First-principles data

* Ga6BiPO14 in R3m: WC (remark: doubtful: it includes the strain energy of another functional's geometry) excess enthalpy over a mechanical mixture of R3m Ga3PO7 and R3m Ga3BiO7 19.08 meV/atom